Calculated properties

Q: What does r2SCAN meta-GGA give for Mn7 Pd9 (I4/mmm, tetragonal) (remark: without LO-TO splitting)?
A: The highest phonon wavenumber at q = 0 (without LO–TO splitting) is 231 cm-1.